We ran r2SCAN on cubic ceric oxide (Fm-3m, #225) (fluorite-type structure, in tension along [100], other stresses relaxed) (remark: run without spin, though a magnetic state lies lower at the highest stress; past the first instability in r2SCAN) and found that its [010] lateral strain at a longitudinal tensile strain of 52.5% is -2.2 %, its [010] lateral strain at a longitudinal tensile strain of 55% is -2.1 % and its [010] lateral strain at a longitudinal tensile strain of 57.5% is -2.0 %.
We ran r2SCAN on cubic indium monoarsenide (F-43m, #216) (in compression along [111], other stresses relaxed) (remark: past the first instability in r2SCAN) and found that its ε_trans along [1-10] at ε_axial = −20% is 6.1 %, its ε_trans along [1-10] at ε_axial = −22% is 6.9 %, its ε_trans along [1-10] at ε_axial = −24% is 7.6 % and its ε_trans along [1-10] at ε_axial = −26% is 8.6 %.
When orthorhombic nickel monogermanide (Pnma, #62) (MnP-type structure, axes b < a < c, in tension along [001], other stresses relaxed) is calculated with r2SCAN, the [100] lateral strain at a longitudinal tensile strain of 1% is -0.2 %, the [100] lateral strain at a longitudinal tensile strain of 2.5% is -0.5 %, the [100] lateral strain at a longitudinal tensile strain of 5% is -0.8 %, the [100] lateral strain at a longitudinal tensile strain of 6.2% is -1.4 %, the [100] lateral strain at a longitudinal tensile strain of 6.9% is -1.8 % and the [100] lateral strain at a longitudinal tensile strain of 7.5% is -2.2 %.
When hexagonal tungsten monocarbide (P-6m2, #187) (WC-type structure, under a constant hydrostatic pressure of 8 GPa, in tension along [0001], other stresses relaxed, stress and strain counted from the hydrostatic state) is calculated with r2SCAN, the ε_trans (⊥ load, ⊥ [2-1-10]) at ε_axial = +1% is -0.2 %, the ε_trans (⊥ load, ⊥ [2-1-10]) at ε_axial = +2.5% is -0.5 %, the ε_trans (⊥ load, ⊥ [2-1-10]) at ε_axial = +5% is -0.8 %, the ε_trans (⊥ load, ⊥ [2-1-10]) at ε_axial = +7.5% is -1.2 %, the ε_trans (⊥ load, ⊥ [2-1-10]) at ε_axial = +10% is -1.6 % and the ε_trans (⊥ load, ⊥ [2-1-10]) at ε_axial = +12.5% is -1.9 %.